First-principles data

crystal, space group, system, method, remark, result, experiment
α-Bi, -, at 1.5 GPa, PBE, -, change in volume -4.499 %, -
BaFeV2O7, "Pmn21, orthorhombic", -, PBE+U, -, net moment 0.55 μB/atom, -
SrPbTi2O6, "Fm-3m, cubic", -, PW91, doubtful, hole mass (harmonic mean over directions) 1.401 m_e, -
PtCo3GeSi3, "R3, rhombohedral", at 7.5 GPa, MACE-MPA-0 (machine-learned potential), -, volume 11.7 Å³/atom, -
Sn2ZrHfO6, "P4/mmm, tetragonal", -, PBE, doubtful, hole mass (harmonic mean over directions) 0.415 m_e, -
MnOsPtGa, "F-43m, cubic", -, r2SCAN, not the ground state, density of states within about 0.2 eV of the Fermi level 0.499 states/eV per atom; mean Fermi velocity 3.418 10⁵ m/s; spin polarisation near the Fermi level 87.95 %; largest spin moment on one atom 3.613 μB, -
ordered Ge0.25Si0.75O2, "P2/m, monoclinic", -3.6% uniaxial strain along [100], PBE, -, lattice constant a 4.147 Å; lattice constant b 2.772 Å; lattice constant c 8.758 Å; density 4.699 g/cm³; mean distance to the nearest neighbour 1.808 Å; shortest distance from Ge to its first shell of neighbours 1.862 Å, -
wurtzite InSb, "P63mc, hexagonal", -, mBJ, -, computed band gap 0.62 eV, "InSb (zincblende, F-43m): band gap = 0.17 eV (300 K)"
α-GeTe, -, "-2.4% biaxial strain in the (10-10) plane, other dimensions held", PBE, -, lowest optical phonon at the zone centre (negative if imaginary) 100.8 cm⁻¹, -
Cu3Al, "Pmmm, orthorhombic", -, SevenNet-0 (machine-learned potential), -, energy of formation -0.16 eV/atom, Cu3Al (phase not stated): formation enthalpy = -16.8 kcal/mol (298 K)
Ba3ZrTi2O9, "Amm2, orthorhombic", "-3% uniaxial strain along [100], other dimensions held", PBE, -, "uniaxial stress, positive in tension -8.647 GPa", -
ordered Hf0.5Zr0.5N, "P-6m2, hexagonal", -1.6% uniaxial strain along [1-100], PET-OMat-S (machine-learned potential), -, volume 11.8 Å³/atom, -
HfSnS4, "Cmmm, orthorhombic", +0.75% biaxial strain in the (001) plane, PBEsol, -, lattice constant a 8.515 Å; lattice constant b 8.654 Å; lattice constant c 3.696 Å; density 5.188 g/cm³; mean distance to the nearest neighbour 2.498 Å; shortest distance from S to its first shell of neighbours 2.489 Å, -
rutile TaO2, "P42/mnm, tetragonal", -, LAK, -, density of states within about 0.2 eV of the Fermi level 0.345 states/eV per atom, -
Y4Fe16B3C, "P-6m2, hexagonal", -, PBE, -, volume 12.9 Å³/atom, -
Co2Cr3NiO8, "R-3m, rhombohedral", -, r2SCAN, -, largest spin moment on one atom 2.800 μB, -
ordered W0.5Mo0.5Al5, "P312, trigonal", +1% biaxial strain in the (0001) plane, PBE, -, volume 15.7 Å³/atom, -
Na5PF2, "P4/mmm, tetragonal", -, PBE+D4, -, computed band gap 0.00 eV, -
1T-PtSe2, "P-3m1, trigonal", -, LDA, -, lowest optical phonon at the zone centre (negative if imaginary) 163.4 cm⁻¹, -
Ag2CuSn, "Pm, monoclinic", -, PBE, -, shortest distance from Ag to its first shell of neighbours 2.831 Å; longest distance from Ag to its first shell of neighbours 3.180 Å, -
Hf3Si3N8, P-6, -, PET-MAD-S 1.6+D3(BJ) (machine-learned potential), without LO-TO splitting, top optical phonon 992 cm-1, -
ordered Hf0.25Ti0.75Se2, "Cm, monoclinic", -, PBEsol, -, density 5.828 g/cm³; mean distance to the nearest neighbour 2.467 Å; lattice constant a 11.59 Å; lattice constant b 5.092 Å; lattice constant c 10.23 Å; β of the conventional cell 115.8 °, -
FeO, "I-4m2, tetragonal", at 1.5 GPa, MS2, -, net moment 0.00 μB/atom, -
LuAuPF, "R3m, rhombohedral", -, PBE, -, energy of formation -1.60 eV/atom, -